Simulation summary

At the transition-state theory on r2SCAN+rVV10 level, the reaction [C4H10O3P]* + Ru(dmbd)(CO)3 → [C4H10O3P]Ru(dmbd)(CO)2* + CO (Ru(dmbd)(CO)3 = tricarbonyl(2,3-dimethylbutadiene)ruthenium) at a full inhibitor layer of butylphosphonic acid (bound by BuPO3H2 + OH* → PC4H10O3* + H2O; 3.4 per nm²), less one molecule per cell, on amorphous SiO2 with 4.1 OH per 100 Å² of surface (1.45 nm² supercell, gas pressure 10 Pa) (remark: not checked against measurements; one patch of a glass that a learned potential made; the reference layer relaxed to a lower form; the slab has a lower form; with estimated vibrations) shows a Arrhenius activation energy of desorption of the gaseous product (250 °C) of 0.15 eV, a log10 of the prefactor of desorption of the gaseous product in s⁻¹ (250 °C) of 13.1 and a log10 of the rate constant of desorption of the gaseous product in s⁻¹ (250 °C) of 11.7. According to transition-state theory on rev-vdW-DF2//r2SCAN+rVV10, the reaction C7H5O2* + H* → PhCOOH at a full inhibitor layer of benzoic acid (bound by PhCOOH + NH2* → C7H5O2* + NH3; 4.3 per nm²) on non-crystalline Si3N4 with 4.3 surface NH2 and 4.3 surface NH per square nanometer (A = 1.16 nm² per cell) (remark: r2SCAN+rVV10 missed its lab check on layers' densities and losses; its edge-sharing tetrahedra may be unusually reactive; one patch of a glass that a learned potential made; other bonds change too; the slab has a lower form) has a Arrhenius activation energy of desorption of the gaseous product (250 °C) of 0.85 eV and a log10 of the rate constant of desorption of the gaseous product in s⁻¹ (250 °C) of 9.8.